Ca-In compound CaIn in Pm-3m, #221, on the lattice of CaLi by HSE12s+SOC -> elastic constant C44 23.36 GPa, longitudinal speed of sound in a polycrystal 3.236 km/s, transverse speed of sound in a polycrystal 2.045 km/s, elastic Debye temperature 209.4 K
ordered Hf0.5Ti0.5MoO5 in P-1, #2, +1.6% uniaxial strain along [001] by hybrid DFT (HSE06) -> volume 16.1 Å³ per atom
Co2Pt5Ni3 in C2/m by PBEsol+SOC -> net moment 0.75 μB per atom
HfTi4N5 in I4/mmm, +1.5% uniaxial strain along [110] by DFT (PBEsol) -> density of states within about 0.2 eV of the Fermi level 0.414 states/eV per atom, energy relative to the unstrained cell 3.823 meV/atom, uniaxial stress, positive in tension 7.929 GPa
C6Al2Cl10N2S4 in P-1, #2, at 1 GPa by HSE06+D3 -> calculated smallest direct gap 1.508 eV, hole mass (harmonic mean over directions) 3.307 m_e
carbon disulfide in Pa-3, #205, -0.8% biaxial strain in the (001) plane by r²SCAN+D3(BJ) -> volume 26.1 Å³ per atom
Au-Ni compound Au5Ni4 in C2/m, #12 by EAM (force field) -> shear modulus (Hill average) 33.48 GPa, Young's modulus (Hill average) 93.28 GPa, Poisson's ratio (Hill average) 0.393, longitudinal speed of sound in a polycrystal 3.500 km/s, transverse speed of sound in a polycrystal 1.469 km/s, elastic Debye temperature 202.8 K
aluminum germanide (Al8Ge) in I4/mmm, #139 by hybrid DFT (HSE06) -> volume 16.5 Å³ per atom